Computed values

Sr4Te3Se (Pm-3m)
functional: DFT (PBEsol)
bulk modulus K: 37 GPa

rhombohedral PbSrCe₂O₆ (R3), (11-20) in-plane biaxial strain of -1%
functional: DFT (PBEsol)
orientationally averaged effective hole mass (harmonic average): 3.709 m₀
energy difference ΔE with respect to the unstrained lattice: 1.598 meV atom⁻¹
⟨σ∥⟩ (tension positive): -1.373 GPa

monoclinic Ga₃AlN₄ (Cm), Cm chemical order, 42% hetero-pairs
functional: DFT (PBEsol)
V/N: 11.1 Å³/atom

rhombohedral Al₂YLaO₆ (R32), +1% uniaxial deformation along [0001], cell otherwise fixed
functional: DFT (PBE)
mean nearest-neighbour distance: 2.010 Å
shortest center-to-vertex distance in the Al coordination polyhedron: 1.916 Å
distance from Al to its farthest first-shell neighbor: 1.942 Å